Simulation summary

R-Nb2O5 (space group C2/m, no. 12), uniaxial [001] strain of +2.4% by PET-OMat-S+D3(BJ) (machine-learned potential) => energy relative to the unstrained cell 4.130 meV/atom, uniaxial stress, positive in tension 3.527 GPa
CuLuTe2 (space group R-3m, no. 166) by HSE06 hybrid DFT => calculated smallest direct gap 2.160 eV, hole mass (harmonic mean over directions) 0.236 m_e
Ge2LaPt2Zr (space group P-3m1, no. 164) by DFT-LDA => density of states within about 0.2 eV of the Fermi level 0.502 states/eV per atom
BiCa2I (space group P3m1, no. 156) by GGA-PBEsol => bulk modulus 26 GPa